DFT results

monoclinic Bi3 Cs4 Tl1 [P2$_1$/c] | r2SCAN+rVV10 | formation enthalpy: -0.48 eV/atom
orthorhombic Ga2 Ta1 [Cmcm] | DFT (r2SCAN) | bulk modulus B$_0$: 152 GPa